Simulation summary

cubic CrIr$_{3}$ (space group Pm-3m, #221)
functional: DFT-r2SCAN
volume: 13.8 Å³ per atom

cubic Cr$_{3}$Ir (space group Pm-3m, #221)
functional: DFT-PBEsol
elastic constant C44: 162.1 GPa
Poisson's ratio (Hill average): 0.326
longitudinal speed of sound in a polycrystal: 6.203 km/s
transverse speed of sound in a polycrystal: 3.149 km/s
elastic Debye temperature: 457.9 K
experiment: Cr3Ir (A15, Pm-3n): Debye temperature 449 K

trigonal Cd$_{5}$Hg$_{3}$S$_{7}$Se (space group P3m1, #156)
functional: DFT-PBEsol
remark: without LO-TO splitting
highest zone-center phonon frequency: 292 cm⁻¹

rhombohedral CrLa$_{2}$MgO$_{6}$ (space group R-3, #148)
functional: DFT-r2SCAN
volume: 11.7 Å³ per atom

TaNbC2 (space group P-6m2)
functional: DFT (LDA)
remark: doubtful
mean Fermi velocity: 4.477 10⁵ m/s

monoclinic K$_{2}$O$_{6}$TiZr (space group Cm, #8)
functional: DFT-HSE06
remark: doubtful
hole mass (harmonic mean over directions): 4.724 m_e

TaAg3 (space group P-6m2)
functional: PET-OMat-S (machine-learned potential)
shear modulus (Hill average): 26.33 GPa
Young's modulus (Hill average): 73.08 GPa
elastic constant C11: 157.5 GPa
elastic constant C12: 121.8 GPa
elastic constant C13: 65.68 GPa
elastic constant C33: 164.2 GPa

orthorhombic BaO$_{8}$Sr$_{3}$ (space group Fmmm, #69), -2% [001] uniaxial strain
functional: DFT-HSE06
volume: 15.8 Å³ per atom